| Crystal | Symmetry | Case | Theory | Remark | Ω_rel [Å^3] |
|---|---|---|---|---|---|
| hcp Co | P63/mmc | interstitial F, in the lowest form on its migration path | RPBE | a rival form or path lies close; this method missed its lab check | 16.9 |